Formula	System	Functional	Remark	Result
bilayer of WSSe (S-W-Se from the bottom) on MoSe2 midway between AbA BaB and AbA CbC stacking	sites labeled bottom to top, uppercase for anions and lowercase for cations, strained to the same lattice parameter	HSE06-D3(BJ) on r²SCAN+rVV10 geometries	not checked against measurements	electrostatic potential difference (vacuum above minus vacuum below) 712.7 mV
low-density a-InGaZnO4 model with ρ = 5.53 g·cm⁻³	In atom (bonded to 4 O; to 5 O without the defect; 2.60 Å from the defect) at an O vacancy (charge 0; the missing O was bonded to 3 In and 1 Ga; nearest metals In at 1.7 Å, Ga at 1.8 Å, In at 2.4 Å, In at 2.6 Å and Zn at 3.3 Å)	r2SCAN meta-GGA	such values missed their lab check, which had only other elements; a learned potential made the glass; the sign means little, as η is near 1	¹¹⁵In quadrupolar coupling constant C_Q 184 MHz; η_Q 0.99
amorphous In-Zn oxide (In:Zn = 1:5)	Zn atom (bonded to 5 O; 3.89 Å from the defect) at an O vacancy holding one H (charge +1; as H on metal; the missing O was bonded to 1 In and 3 Zn; nearest metals Zn at 1.9 Å, Zn at 2.0 Å, In at 2.4 Å, Zn at 2.8 Å and Zn at 3.1 Å)	LAK on r²SCAN geometries	such values missed their lab check; a learned potential made the glass	⁶⁷Zn NQCC (C_Q) 21.5 MHz
monoclinic HfO2(001) between Ti3AlC(001) electrodes	O atom (bonded to 3 Hf at 2.05 to 2.19 Å and 1 La at 2.55 Å; bonded to the added La; 4.2 Å into the monoclinic HfO2(001) from the electrode's outer plane) at La on Hf's site (2.8 Å into the monoclinic HfO2(001) from the electrode's outer plane) in a stack	PBEsol ΔSCF on r²SCAN geometries	atoms' shifts narrowly missed their lab check; one small model of the interface; the stack's own moments are left out; the shift's zero is unsure by a few tenths of an eV	O 1s BE shift (zero at the mean line of defect-free monoclinic HfO2(001), 3–5.5 Å from the metal) -0.08 eV; O 1s initial-state BE shift relative to the average for atoms between 3 and 5.5 Å from the metal in pristine monoclinic HfO2(001) -0.10 eV; final-state contribution to the O 1s core-level shift relative to the average line 3 to 5.5 Å from the metal in defect-free monoclinic HfO2(001) 0.02 eV
(111)-oriented Si surface capped with H atoms	reaction AsH3(g) + H* → AsH2* + H2(g) (exchange with a surface group; the two bonds swap partners) at a surface Si atom, slab area 1.15 nm² per cell	r²SCAN+rVV10	its k-points omit Γ, so the gap may be too wide	calculated band gap of the thin slab before the reaction step (surface states included) 1.26 eV; calculated E_LUMO − E_HOMO of the thin slab in the TS configuration (surface states counted) 1.27 eV; calculated HOMO–LUMO gap of the thin slab after reaction (including surface states, any gaseous by-product removed) 1.27 eV
In-Ga-Zn oxide (amorphous, 1:3:6 metal atomic ratio)	O atom (bonded to 1 Ga and 3 Zn; 3.21 Å from the defect) at interstitial H (charge -1; as H on metal; nearest metals Zn at 1.7 Å, Zn at 1.7 Å, Ga at 2.6 Å, Zn at 2.7 Å and Ga at 3.0 Å)	r2SCAN meta-GGA	such values missed their lab check; a learned potential made the glass; usually not the lowest form at this charge	¹⁷O C_Q 2.46 MHz; η_Q 0.33
the reaction CH2NCH* → CH2N* + CH* on Al-terminated θ-CuAl2(001)	-	r²SCAN+rVV10//rev-vdW-DF2	the same calculation in rev-vdW-DF2 missed its lab check	transition-state energy relative to the adsorbed reactant 1.36 eV
amorphous Ta2O5 with 4.7 OH/nm²	reaction O-H* + Ru(tmm)(CO)3 → O-Ru(CO)3(tmm·H)* (Ru(tmm)(CO)3 = tricarbonyl(trimethylenemethane)ruthenium) at a full inhibitor layer of ethanol (bound by EtOH + OH* → C2H5O* + H2O; 4.7 per nm²), less one molecule per cell,, in-plane cell area 1.27 nm², pressure of the gas 10 Pa	transition-state theory on optB88-vdW//r²SCAN+rVV10	not checked against measurements; one patch of a glass that a learned potential made; the product can fall back, so it assumes a further step that takes 1 s; the slab has a lower form; with estimated vibrations	log10 of the net turnover frequency in s⁻¹ at 150 °C, neglecting competing reactions -6.5; log10 of the net turnover frequency in s⁻¹ at 250 °C, neglecting competing reactions -6.1; log10 of the net turnover frequency in s⁻¹ at 350 °C, neglecting competing reactions -7.3
O-vacancy defect in a-In-Ga-Zn-O of metal composition In:Ga:Zn = 2:1:2 (atomic)	-	HISS	a learned potential made the glass; not checked against measurements	standard deviation over sites of the lowest single-hop vacancy migration barrier, charge +2 0.34 eV
Pca2₁ Hf0.5Zr0.5O2 with 6.25% Ti on the cation sites	(001) film, +2% biaxial strain, Hf15Zr15Ti2O64 SQS cell, single domain, axis 1 = long axis, axis 3 ∥ P (fluorite reference)	DFT (PBEsol)	not checked against measurements	piezoelectric stress constant e33 -2.15 C/m2; piezoelectric stress constant e31 -3.47 C/m2; piezoelectric stress constant e32 -2.15 C/m2; piezoelectric stress constant e15 -0.71 C/m2; piezoelectric stress constant e24 0.57 C/m2
clean Ru(0001) surface	C atom (in C14H17Ru; bonded to 3 H and C) of the adsorbed product of the step Ru(EtCp)2 → C14H17Ru* + H* (Ru(EtCp)2 dissociates at a C-H bond of an ethyl's CH3), adsorbed at a surface density of 0.99 × 10¹⁴ per cm²	r²SCAN on r²SCAN+rVV10 geometries	the product may have lower forms; the hole is probably overscreened in this small cell; a charge-transfer final state, so the main line may lie higher	Bader charge of C with the core hole (hole charge included) -1.12 e; increase in the adsorbate's Bader electron population with the core hole (an overestimate of the charge transfer) 0.64
monoclinic HfO2(-111) hydroxylated to 2.3 bridged and 2.3 terminal OH groups/nm²	surface Hf atom (bonded to 6 O, and to N of the adsorbate; 1.8 Å below the adsorbate-free surface's top heavy atom; one of 2 alike) beside the adsorbed product of the step O-Hf(NMe2)3* + O3 → O-Hf(NMe2)2(NMeCH2-OOOH)* (earlier: Hf(NMe2)4 binds at O-H and loses NMe2 as HNMe2), adsorbed at a surface density of 0.76 × 10¹⁴ per cm²	PBEsol ΔSCF on r²SCAN+rVV10 geometries	its lab check passed, but had no case like this; the product may have lower forms; less sure for a transition metal in a compound	hafnium 4f7/2 core-electron binding energy shift (ΔCEBE) from the same level in the substrate 0.01 eV
CsCl-type BePd	-	r2SCAN meta-GGA	not checked against measurements; the lattice has imaginary phonons at 295 K in one or more functionals	open-sheet share of the Fermi surface area 67 %; relative Fermi surface area of closed hole-like pockets 33 %
clean Co(0001) surface	surface Co atom (bonded to H and 9 Co, and to S of the adsorbate; 0.1 Å above the adsorbate-free surface's top heavy atom) beside the adsorbed product of the step EtSH → SEt* + H* (EtSH dissociates at a bond to H), adsorbed at a surface density of 1.19 × 10¹⁴ per cm²	r²SCAN ΔSCF on r²SCAN+rVV10 geometries	its lab check passed, but had no case like this; the product may have lower forms; about the mean of a spin-split line	cobalt 2p3/2 core-electron binding energy shift (ΔCEBE) from the same level in the substrate -0.11 eV; initial-state contribution to the substrate-referenced cobalt 2p3/2 binding-energy shift -0.17 eV; Co 2p3/2 core-level shift from the substrate line (final-state part only) 0.06 eV
Nb(cyclo[CCHCHCHCH])(CO)4* dissociation on Si-terminated NbSi2(10-12) (forming Nb(CO)4* + cyclo[CCHCHCHCH]*)	-	RPBE//rev-vdW-DF2	this method puts whole depositions too far uphill; the surface itself rearranges	ΔE_rxn (species adsorbed separately) -1.13 eV
anatase-phase TiO2 in which germanium replaces 7 of the titanium atoms in 8 formula units	one special quasirandom structure, stress-free, space group P-42m, axes of the ideal anatase cell ordered a ≤ b	DFT-LDA	the same calculation in r2SCAN+rVV10 missed its lab check	soft phonon frequency for polarization along a 311 cm⁻¹; frequency of the b-polarised soft phonon 311 cm⁻¹; soft phonon frequency for polarization along c 493 cm⁻¹; Δε_soft/ε_ion along a 0.58; soft-mode fraction of the ionic dielectric constant along b 0.58; soft-mode share of the c-axis lattice permittivity 0.83